Simulation summary

HSE06 hybrid DFT gives gamma-CuI in F-43m, No. 216 (pressurized to 4 GPa) a computed smallest direct gap of 2.862 eV. Experiment gives CuI (zincblende, F-43m) at ambient pressure a band gap of 3.12 eV (4 K, exciton absorption series).
mBJ gives PbCdSeTe in R3m (+2.4% biaxial strain in the (10-10) plane) a computed smallest direct gap of 1.415 eV.